| crystal | symmetry | system | functional | result |
|---|---|---|---|---|
| Cs₂SrHgSb₂ | Pmc2₁, No. 26 | temperature: 300 | Boltzmann equation in PET-OMAD, on a structure that the potential relaxed and DFT didn't | κC/(κP + κC) at 300 K (phonon BTE, ML potential) 33 %; relative contribution of four-phonon processes to the scattering of heat-carrying modes at 300 K, from the Boltzmann transport equation with a machine-learned potential 14 %; phonon mean free path at which the normalized cumulative κL reaches 0.5 (BTE with an MLFF, T = 300 K) 6.4 nm |
| Cs3Rb(O2)2 | C2 | - | r2SCAN+rVV10 | formation energy -1.2 eV per atom |
| Ca2Pt3Si5 | Ibam | - | DFT-PBEsol | mean linear thermal expansion coefficient at 300 K (full QHA, PBEsol) 10.7 ppm/K; PBEsol percentage of the other modes' thermal expansion cancelled at 300 K by phonons that stiffen on expansion 0.0 % |
| CaZnPb | P6₃mc, No. 186 | - | DFT-r2SCAN | cell volume per atom 25 Å³ per atom |
| AlZrTe | P4/nmm, No. 129 | - | DFT-r2SCAN | magnetic moment 0.0 μB/atom |
| Cs₂AgNbS₄ | Fddd, No. 70 | - | r2SCAN+rVV10 | formation energy -1.2 eV per atom |
| K₄MgCr₃O₁₂ | P-3, No. 147 | - | DFT-r2SCAN | magnetic moment 0.0 μB/atom |
| Cs8Hf4AsF21 | C2/m | - | DFT-r2SCAN | D_calc 5.09 g/cm3; decomposition energy ΔEd (compound minus competing phases) 42 meV per atom; E_coh 5.00 eV per atom |